{"compound": "Ni₂ZnCu", "space_group": "Fm-3m, #225", "system": "(110) facet, 6.0-Å-thick slab", "method": "DFT-LDA", "surface energy [J/m²]": 2.25}
{"compound": "Sn2CGe", "space_group": "R3m", "system": "(11-20) surface, 7.9 Å film", "method": "RPBE", "remark": "doubtful: it includes the strain energy of another functional's geometry", "surface energy [J/m²]": 0.39}
{"compound": "MnP-type PdSi", "space_group": "Pnma, #62", "system": "(100) facet, 8.3-Å-thick slab", "method": "GGA-PBEsol", "surface energy [J/m²]": 1.82}
{"compound": "MnCo2Ge", "space_group": "Fm-3m", "system": "(110) surface, 6.0 Å film", "method": "PET-OMat-S (machine-learned potential)", "surface energy [J/m²]": 1.91}
{"compound": "MgO", "system": "(110) facet, 16.4-Å-thick slab", "measured": "MgO (Fm-3m): mean surface energy 1 J/m² (298 K, in vacuum or inert gas)", "method": "r²SCAN", "surface energy [J/m²]": 2.48}
{"compound": "Au₃In₂Sb", "space_group": "C2/m, #12", "system": "(010) facet, 7.9-Å-thick slab", "method": "GGA-PBEsol", "surface energy [J/m²]": 0.39}
{"compound": "Ga2AlAsSb2", "space_group": "P3m1", "system": "(11-20) surface, 8.5 Å film", "method": "DFT-LDA", "remark": "doubtful: it includes the strain energy of another functional's geometry", "surface energy [J/m²]": 0.65}
{"compound": "PbSnO₂", "space_group": "R3m, #160", "system": "(11-20) facet, 3.8-Å-thick slab", "method": "DFT-LDA", "surface energy [J/m²]": 0.02}
{"compound": "In₃Al₂NAs₄", "space_group": "R3m, #160", "system": "(010) facet, 8.1-Å-thick slab", "method": "GGA-PBEsol", "surface energy [J/m²]": 0.51}
{"compound": "CoFe", "space_group": "Cmmm, #65", "system": "(100) facet, 4.2-Å-thick slab", "method": "GGA-PBEsol", "surface energy [J/m²]": 2.99}
{"compound": "ferroelectric LiNbO₃", "system": "(11-20) facet, 10.3-Å-thick slab", "method": "GGA-PBE", "remark": "doubtful: it includes the strain energy of another functional's geometry", "surface energy [J/m²]": 0.88}
{"compound": "MoC", "space_group": "P6₃/mmc, #194", "system": "(10-10) facet, 7.5-Å-thick slab", "method": "GGA-PBE", "surface energy [J/m²]": 2.22}
{"compound": "LaTiGe2", "space_group": "Cmcm", "system": "(001) surface, 4.1 Å film", "method": "DFT-LDA", "remark": "doubtful: it includes the strain energy of another functional's geometry", "surface energy [J/m²]": 1.50}
{"compound": "CuAl2-type Zr₂Fe", "system": "(101) facet, 10.4-Å-thick slab", "method": "r²SCAN", "surface energy [J/m²]": 1.93}
{"compound": "Ga₂AlN₃", "space_group": "P3m1, #156", "system": "(11-20) facet, 6.3-Å-thick slab", "method": "GGA-PBEsol", "surface energy [J/m²]": 2.07}
{"compound": "TiMoSi₄", "space_group": "F222, #22", "system": "(110) facet, 8.2-Å-thick slab", "method": "PET-OMat-S (machine-learned potential)", "surface energy [J/m²]": 2.32}
{"compound": "HgZnSSe", "space_group": "R3m", "system": "(11-20) surface, 8.3 Å film", "method": "Stillinger-Weber (force field)", "surface energy [J/m²]": 0.79}
{"compound": "GeHfO4", "space_group": "P21/m", "system": "(010) surface, 5.8 Å film", "method": "GGA-PBE", "remark": "doubtful: it includes the strain energy of another functional's geometry", "surface energy [J/m²]": 0.28}
{"compound": "WC-type NbN", "space_group": "P-6m2, #187", "system": "(11-20) facet, 5.9-Å-thick slab", "method": "GGA-PBE", "surface energy [J/m²]": 2.80}
{"compound": "Al2GaP2As", "space_group": "Imm2", "system": "(010) surface, 5.9 Å film", "method": "GGA-PBE", "remark": "doubtful: it includes the strain energy of another functional's geometry", "surface energy [J/m²]": 0.96}
{"compound": "WTiO₄", "space_group": "Pmma, #51", "system": "(100) facet, 7.9-Å-thick slab", "method": "GGA-PBEsol", "surface energy [J/m²]": 1.06}
{"compound": "CdZnSe₂", "space_group": "P3m1, #156", "system": "(11-20) facet, 6.3-Å-thick slab", "method": "GGA-PBE", "surface energy [J/m²]": 0.24}
{"compound": "In₃Al₂As₄Sb", "space_group": "R3m, #160", "system": "(11-20) facet, 6.5-Å-thick slab", "method": "GGA-PBE", "surface energy [J/m²]": 0.47}
{"compound": "delafossite AgInO2", "space_group": "R-3m", "system": "(11-20) surface, 4.9 Å film", "method": "GGA-PBEsol", "surface energy [J/m²]": 0.99}